First-principles data

Pt2Sn3S8Se2 (P3m1, No. 156), -0.5% uniaxial strain along [11-20] / r²SCAN+rVV10+SOC / volume: 21.9 Å³/atom
Fe2Pb2OS2F2 (I4/mmm, No. 139), -1% biaxial strain in the (001) plane / DFT (PBEsol) (remark: without LO-TO splitting) / highest optical phonon frequency at Γ: 571 cm-1
CdPb4STe4 (R-3m, No. 166), +2% uniaxial strain along [1-100] / DFT (PBEsol) / volume: 30.6 Å³/atom
CuIrSc2 (Fm-3m, No. 225) / DFT-LDA / lowest Γ-point phonon frequency excluding acoustic modes (imaginary reported as negative): 117.4 cm-1
ordered MgSe0.25Te0.75 (R3m, No. 160) / r2SCAN meta-GGA (remark: without LO-TO splitting) / highest optical phonon frequency at Γ: 307 cm-1
Zn3FeTi2 (R-3m, No. 166) / PBEsol+DMFT / largest persistent d-electron local moment in the paramagnet: 0.491 μB / maximum instantaneous local moment of a d shell: 1.867 μB / m*/m_band: 1.407
TiHfCSb (P63mc, No. 186) / HISS+SOC / calculated bandgap: 0.00 eV
ZnBe3SeTe3 (Pm, No. 6), +2% biaxial strain in the (100) plane / HSE06 hybrid DFT / lowest Γ-point phonon frequency excluding acoustic modes (imaginary reported as negative): 59.12 cm-1
Mo5Ta (Cmmm, No. 65), +1% biaxial strain in the (001) plane / PET-OMAD-S (machine-learned potential) / lowest Γ-point phonon frequency excluding acoustic modes (imaginary reported as negative): 152.7 cm-1
RhMn5 (P-62m, No. 189) / DFT (PBEsol) / electronic density of states near the Fermi level (within about 0.2 eV): 1.224 states/eV per atom / Voigt–Reuss–Hill shear modulus: 152.2 GPa / Young's modulus (Voigt–Reuss–Hill average): 392.5 GPa / stiffness matrix element C11: 499.7 GPa / stiffness matrix element C12: 238.8 GPa / stiffness matrix element C13: 182.4 GPa
Cd4BeS2Se3 (R3m, No. 160) / r²SCAN+D3(BJ)-ATM / me*: 0.14 m_0
AuIn2Ag (I4mm, No. 107) / HSE06 hybrid DFT / electronic density of states near the Fermi level (within about 0.2 eV): 0.279 states/eV per atom / mean Fermi velocity ⟨vF⟩: 11.27 10⁵ m/s
ordered GeTe0.25S0.25Se1.5 (P3m1, No. 156) / HSE06 hybrid DFT / calculated bandgap: 0.00 eV
Tl3SeCl (C2/m, No. 12) / r2SCAN meta-GGA / orientationally averaged electronic relative permittivity εr,∞: 8.741 / long-wavelength refractive index n∞ averaged over polarisation directions: 2.957
Zn2CaSi2 (I4/mmm, No. 139) / WC / electronic density of states near the Fermi level (within about 0.2 eV): 0.212 states/eV per atom
Al2Zn2MgCa (P-3m1, No. 164), on the lattice of BaMgZn2Al2 / WC / calculated bandgap: 0.00 eV
HfCu2Ba2S5 (C2/m, No. 12) / r2SCAN meta-GGA / hole conductivity effective mass (directional harmonic mean): 0.627 m_0
ordered GeS1.5Te0.5 (Pmn21, No. 31) / rev-vdW-DF2 (remark: doubtful: it relaxed to a cell whose proportions differ from the given one's by over 8%) / heat of formation: -0.22 eV atom⁻¹
ramsdellite TiO2, +2.4% biaxial strain in the (100) plane / DFT (PBEsol) / static dielectric constant κ: 159.1 [lab value: unstrained TiO2 (rutile, P42/mnm): static permittivity = 85 (ceramic, 99.5% TiO2)]
Al3MnTiHf2 (P6mm, No. 183) / WC (remark: doubtful) / magnetization M: 0.20 Bohr magnetons per atom
RhLuH6 (R-3m, No. 166), on the lattice of LaRhH6 / r2SCAN meta-GGA / calculated minimum direct energy gap: 2.532 eV
FeSi2 (P4/mmm, No. 123), -1.6% biaxial strain in the (001) plane / HSE06 hybrid DFT / electronic density of states near the Fermi level (within about 0.2 eV): 0.287 states/eV per atom / mean Fermi velocity ⟨vF⟩: 3.184 10⁵ m/s / E_strained − E_unstrained: 9.213 meV atom⁻¹ / avg. in-plane stress (+ = tension): -8.037 GPa
WHfS2Te2 (P3m1, No. 156) / BEEF-vdW / calculated bandgap: 0.00 eV
rutile VO2, at 10 GPa / BEEF-vdW / calculated bandgap: 0.00 eV [lab value: VO2 (phase not stated) at ambient pressure: band gap = 0.67 eV (semiconducting state, below transition)]